When K2Mn(SO4)F3 (Pbcn) is measured, the density is 2.87 g/cm³ (single crystal, X-ray density).
Q: What does r²SCAN+U give for K2Mn(SO4)F3 in Pbcn, orthorhombic?
A: The mass per unit volume is 2.88 g/cm³ and the ΔE vs. competing phases is -21 meV atom⁻¹.

Task: estimate the r²SCAN+rVV10 result for InAl2As3 in I-4m2, tetragonal.
Answer: mass per unit volume 4.47 g/cm³, ΔE vs. competing phases 13 meV atom⁻¹ and cohesion energy 3.73 eV/atom

Q: What does r²SCAN give for Mn10RhPd33I2 in Amm2?
A: The mass per unit volume is 10.05 g/cm³, the ΔE vs. competing phases is 28 meV atom⁻¹, the cohesion energy is 4.14 eV/atom and the N(E_F) is 0.79 per eV per atom.

Q: What does r²SCAN give for Nd11Se8S8 in P-4, tetragonal?
A: The mass per unit volume is 6.07 g/cm³, the ΔE vs. competing phases is 30 meV atom⁻¹ and the N(E_F) is 0.30 per eV per atom.

Task: estimate the r²SCAN result for HfNiAl in P-62m, hexagonal.
Answer: mass per unit volume 9.48 g/cm³, ΔE vs. competing phases -66 meV atom⁻¹, cohesion energy 5.54 eV/atom and N(E_F) 0.33 per eV per atom

Task: estimate the r²SCAN result for Ca3LaFe8As8 in C2/m, monoclinic.
Answer: mass per unit volume 5.81 g/cm³, ΔE vs. competing phases 25 meV atom⁻¹, cohesion energy 4.14 eV/atom and N(E_F) 0.34 per eV per atom

Q: What does r²SCAN+rVV10 give for VSe in P63/mmc (no spin)?
A: The mass per unit volume is 7.00 g/cm³, the cohesion energy is 4.42 eV/atom and the N(E_F) is 0.896 per eV per atom.

Task: estimate the r²SCAN result for KHfAsSe in R3m, rhombohedral.
Answer: mass per unit volume 5.96 g/cm³, ΔE vs. competing phases 23 meV atom⁻¹ and cohesion energy 4.43 eV/atom

Q: What does r²SCAN+rVV10 give for GeAs2O7 in C2, monoclinic?
A: The mass per unit volume is 4.85 g/cm³, the ΔE vs. competing phases is 18 meV atom⁻¹ and the cohesion energy is 4.45 eV/atom.

Q: What does r²SCAN give for RbK2GaO(O2)2 in Cmc21?
A: The mass per unit volume is 3.38 g/cm³, the ΔE vs. competing phases is 124 meV atom⁻¹ and the cohesion energy is 3.53 eV/atom.

Q: What does r²SCAN give for wolframite-type ScTaO4 in P2/c?
A: The mass per unit volume is 6.89 g/cm³, the ΔE vs. competing phases is -71 meV atom⁻¹ and the cohesion energy is 7.37 eV/atom.

Q: What does BEEF-vdW give for Sc2Mg7Sn in P4/mmm?
A: The mass per unit volume is 2.72 g/cm³ and the N(E_F) is 0.80 per eV per atom.